{"formula": "defect complex of N_O and H near the interface of amorphous HfO2 on amorphous In3GaZn2O8", "case": "0.5 Å into the amorphous In3GaZn2O8 from interface 1", "xc": "HSE06", "remark": "one site in one model; includes a wider rearrangement of the stack; not checked against measurements", "E_bind (> 0 if bound) relative to interstitial H 6.3 Å into amorphous In3GaZn2O8, E_F at CBM (a-In3GaZn2O8) [eV]": 1.37}